DFT results

Within DFT-HSE06, the orthorhombic Ag5Se2S (100) surface [Imm2] (d_slab = 8.8 Å) (remark: doubtful: the cells may differ in a second way, such as a distortion that only some of them made, so their differences needn't come from the stated change) is found to have a workfunction of 5.61 eV.